Simulation summary

## CrCu8 (001) (I4/mmm, #139), thickness t = 5.4 Å
DFT (PBEsol) results
surface energy: 1.82 J/m2

## BaPtAl2 (Cmcm, #63)
PET-OMAD-S (machine-learned potential) results
shear modulus (Hill average): 25.50 GPa
Young's modulus (Hill average): 66.84 GPa
Poisson's ratio (Hill average): 0.310
longitudinal speed of sound in a polycrystal: 3.707 km/s
transverse speed of sound in a polycrystal: 1.944 km/s
elastic Debye temperature: 225.1 K

## NbV3O10 (Pm)
DFT-LDA results
remark: doubtful: it includes the strain energy of another functional's geometry
energy of mixing from V2O5 and Nb2O5 in the P21/m structure: 16.17 meV/atom

## ScIrGa (P-62m), (10-10) surface, 12.1 Å film
r2SCAN meta-GGA results
mean distance to the nearest neighbour: 2.608 Å
distance between the film's outermost nuclei: 10.45 Å
shortest distance between two atoms: 2.536 Å